When an unsupported ultrathin film of alpha-phase Al2O3 (corundum, R-3c) consisting of 6 cation layers parallel to (10-10) (indexed on a 4.8 × 4.8 × 13.0 Å cell, bare) is calculated with r²SCAN+rVV10 (remark: not checked against measurements), the surface excess stress parallel to the cell edge of length 4.75 Å (positive values indicate tension) is 1.44 N/m, the surface stress σs perpendicular to the 4.75 Å cell vector (negative if compressive) is 1.29 N/m and the shear surface stress abs(f12) (axis 1 along the 4.75 Å lattice vector) is 0.10 N/m.
When a free-standing (101) film of 6 cation layers cut from rutile (P42/mnm) SnO2 (with 1 × (O added as a peroxide) on each face per 27 Å² cell) is calculated with r²SCAN+rVV10 (remark: not checked against measurements), the surface excess stress parallel to the cell edge of length 4.75 Å (positive values indicate tension) is 1.31 N/m, the surface stress σs perpendicular to the 4.75 Å cell vector (negative if compressive) is 1.01 N/m and the shear surface stress abs(f12) (axis 1 along the 4.75 Å lattice vector) is 0.00 N/m.